{"formula": "hexagonal RhB", "sg": "P6₃/mmc, hexagonal", "xc": "r²SCAN with spin–orbit coupling", "remark": "not checked against measurements", "SF, summed over both spins [Å⁻²]": 16.6, "mean Fermi velocity vF [×10⁵ m/s]": 8.65, "N(EF) [states/(eV atom)]": 0.126}
{"formula": "rhombohedral Ca₂Pd₃Ge", "sg": "R3̄m, rhombohedral", "xc": "PBEsol", "remark": "not checked against measurements", "SF, summed over both spins [Å⁻²]": 16.2, "mean Fermi velocity vF [×10⁵ m/s]": 6.95, "N(EF) [states/(eV atom)]": 0.293}
{"formula": "tetragonal MgAl₂", "sg": "I4₁/amd, tetragonal", "xc": "r²SCAN with spin–orbit coupling", "remark": "not checked against measurements", "SF, summed over both spins [Å⁻²]": 40.2, "mean Fermi velocity vF [×10⁵ m/s]": 12.3, "N(EF) [states/(eV atom)]": 0.385}
{"formula": "CuBe", "sg": "Pm-3m", "xc": "LAK", "remark": "not checked against measurements", "SF, summed over both spins [Å⁻²]": 48.1, "mean Fermi velocity vF [×10⁵ m/s]": 12.2, "N(EF) [states/(eV atom)]": 0.235}
{"formula": "YNi2Ge2", "sg": "I4/mmm", "xc": "r²SCAN", "remark": "not checked against measurements", "SF, summed over both spins [Å⁻²]": 27.3, "mean Fermi velocity vF [×10⁵ m/s]": 5.49, "N(EF) [states/(eV atom)]": 0.596}
{"formula": "tetragonal LuPd₂Si₂", "sg": "I4/mmm, tetragonal", "xc": "PBEsol", "remark": "not checked against measurements", "SF, summed over both spins [Å⁻²]": 28.4, "mean Fermi velocity vF [×10⁵ m/s]": 6.61, "N(EF) [states/(eV atom)]": 0.453}
{"formula": "tetragonal V₃B₂", "sg": "P4/mbm, tetragonal", "xc": "TASK", "remark": "not checked against measurements", "SF, summed over both spins [Å⁻²]": 22.0, "mean Fermi velocity vF [×10⁵ m/s]": 4.91, "N(EF) [states/(eV atom)]": 0.291}
{"formula": "hexagonal ZrNiGa", "sg": "P6̄2m, hexagonal", "xc": "LAK", "remark": "not checked against measurements; the lattice has imaginary phonons at 295 K in one or more functionals", "SF, summed over both spins [Å⁻²]": 12.0, "mean Fermi velocity vF [×10⁵ m/s]": 4.51, "N(EF) [states/(eV atom)]": 0.263}
{"formula": "fcc Ir", "xc": "r²SCAN with spin–orbit coupling", "remark": "not checked against measurements", "SF, summed over both spins [Å⁻²]": 77.5, "mean Fermi velocity vF [×10⁵ m/s]": 8.19, "N(EF) [states/(eV atom)]": 0.869}
{"formula": "L12 Zr₃Al", "xc": "RPBE", "remark": "not checked against measurements", "SF, summed over both spins [Å⁻²]": 20.5, "mean Fermi velocity vF [×10⁵ m/s]": 3.90, "N(EF) [states/(eV atom)]": 0.726}
{"formula": "B19 WIr", "xc": "HSE06", "remark": "not checked against measurements", "SF, summed over both spins [Å⁻²]": 39.3, "mean Fermi velocity vF [×10⁵ m/s]": 7.87, "N(EF) [states/(eV atom)]": 0.508}
{"formula": "hcp Ca", "xc": "HSE06", "remark": "not checked against measurements", "SF, summed over both spins [Å⁻²]": 21.2, "mean Fermi velocity vF [×10⁵ m/s]": 6.49, "N(EF) [states/(eV atom)]": 1.02}
{"formula": "B19 MoPt", "xc": "r²SCAN", "remark": "not checked against measurements", "SF, summed over both spins [Å⁻²]": 30.9, "mean Fermi velocity vF [×10⁵ m/s]": 5.51, "N(EF) [states/(eV atom)]": 0.681}
{"formula": "half-Heusler MgPtSb", "sg": "F4̄3m, cubic", "xc": "HSE06", "remark": "not checked against measurements", "SF, summed over both spins [Å⁻²]": 26.7, "mean Fermi velocity vF [×10⁵ m/s]": 10.4, "N(EF) [states/(eV atom)]": 0.357}
{"formula": "cubic MgAg₂In", "sg": "Fm3̄m, cubic", "xc": "HSE06", "remark": "not checked against measurements; the lattice has imaginary phonons at 295 K in one or more functionals", "SF, summed over both spins [Å⁻²]": 25.1, "mean Fermi velocity vF [×10⁵ m/s]": 15.8, "N(EF) [states/(eV atom)]": 0.186}
{"formula": "C54 TiGe2", "sg": "Fddd", "case": "with a the shortest axis and c the longest", "xc": "LAK", "remark": "not checked against measurements", "SF, summed over both spins [Å⁻²]": 21.7, "mean Fermi velocity vF [×10⁵ m/s]": 7.55, "N(EF) [states/(eV atom)]": 0.321}
{"formula": "C15 MgCu₂", "xc": "LAK", "remark": "not checked against measurements", "SF, summed over both spins [Å⁻²]": 39.1, "mean Fermi velocity vF [×10⁵ m/s]": 9.71, "N(EF) [states/(eV atom)]": 0.386}
{"formula": "cubic Li₂AuIn", "sg": "F4̄3m, cubic", "xc": "r²SCAN with spin–orbit coupling", "remark": "not checked against measurements", "SF, summed over both spins [Å⁻²]": 30.4, "mean Fermi velocity vF [×10⁵ m/s]": 11.2, "N(EF) [states/(eV atom)]": 0.295}
{"formula": "tetragonal YAu₂Si₂", "sg": "I4/mmm, tetragonal", "xc": "LAK", "remark": "not checked against measurements", "SF, summed over both spins [Å⁻²]": 17.3, "mean Fermi velocity vF [×10⁵ m/s]": 8.90, "N(EF) [states/(eV atom)]": 0.242}
{"formula": "MgIn3", "sg": "Pm-3m", "xc": "LAK", "remark": "not checked against measurements", "SF, summed over both spins [Å⁻²]": 32.4, "mean Fermi velocity vF [×10⁵ m/s]": 15.5, "N(EF) [states/(eV atom)]": 0.325}
{"formula": "orthorhombic LuSi", "sg": "Cmcm, orthorhombic", "xc": "TASK", "remark": "not checked against measurements", "SF, summed over both spins [Å⁻²]": 18.7, "mean Fermi velocity vF [×10⁵ m/s]": 6.54, "N(EF) [states/(eV atom)]": 0.368}
{"formula": "CoSn-type NiIn", "xc": "r²SCAN with spin–orbit coupling", "remark": "not checked against measurements", "SF, summed over both spins [Å⁻²]": 22.9, "mean Fermi velocity vF [×10⁵ m/s]": 7.10, "N(EF) [states/(eV atom)]": 0.413}
{"formula": "NiAs-type NiBi", "xc": "PBEsol", "remark": "not checked against measurements", "SF, summed over both spins [Å⁻²]": 35.0, "mean Fermi velocity vF [×10⁵ m/s]": 7.48, "N(EF) [states/(eV atom)]": 0.666}
{"formula": "B2 RuGa", "sg": "Pm3̄m, cubic", "xc": "RPBE", "remark": "not checked against measurements", "SF, summed over both spins [Å⁻²]": 51.8, "mean Fermi velocity vF [×10⁵ m/s]": 6.25, "N(EF) [states/(eV atom)]": 0.997}
{"formula": "B2 AuZn", "sg": "Pm3̄m, cubic", "xc": "r²SCAN", "remark": "not checked against measurements; the lattice has imaginary phonons at 295 K in one or more functionals", "SF, summed over both spins [Å⁻²]": 36.9, "mean Fermi velocity vF [×10⁵ m/s]": 15.8, "N(EF) [states/(eV atom)]": 0.227}
{"formula": "cubic V", "sg": "Im3̄m, cubic", "xc": "r²SCAN", "remark": "not checked against measurements", "SF, summed over both spins [Å⁻²]": 86.8, "mean Fermi velocity vF [×10⁵ m/s]": 4.84, "N(EF) [states/(eV atom)]": 1.67}
{"formula": "hexagonal SrAg₅", "sg": "P6/mmm, hexagonal", "xc": "HSE06", "remark": "not checked against measurements", "SF, summed over both spins [Å⁻²]": 25.9, "mean Fermi velocity vF [×10⁵ m/s]": 11.6, "N(EF) [states/(eV atom)]": 0.316}
{"formula": "rocksalt LuS", "sg": "Fm3̄m, cubic", "xc": "r²SCAN", "remark": "not checked against measurements", "SF, summed over both spins [Å⁻²]": 32.7, "mean Fermi velocity vF [×10⁵ m/s]": 10.4, "N(EF) [states/(eV atom)]": 0.407}
{"formula": "NaCl-type SnAs", "xc": "r²SCAN with spin–orbit coupling", "remark": "not checked against measurements", "SF, summed over both spins [Å⁻²]": 31.7, "mean Fermi velocity vF [×10⁵ m/s]": 15.2, "N(EF) [states/(eV atom)]": 0.311}
{"formula": "δ-Ni₂Al₃", "xc": "HSE06", "remark": "not checked against measurements", "SF, summed over both spins [Å⁻²]": 22.6, "mean Fermi velocity vF [×10⁵ m/s]": 10.1, "N(EF) [states/(eV atom)]": 0.209}
{"formula": "B2 NiAl", "sg": "Pm-3m", "xc": "r²SCAN (VASP)", "remark": "not checked against measurements", "SF, summed over both spins [Å⁻²]": 42.0, "mean Fermi velocity vF [×10⁵ m/s]": 7.85, "N(EF) [states/(eV atom)]": 0.399}
{"formula": "NiAs-type CuSn", "xc": "LAK", "remark": "not checked against measurements", "SF, summed over both spins [Å⁻²]": 31.9, "mean Fermi velocity vF [×10⁵ m/s]": 12.9, "N(EF) [states/(eV atom)]": 0.299}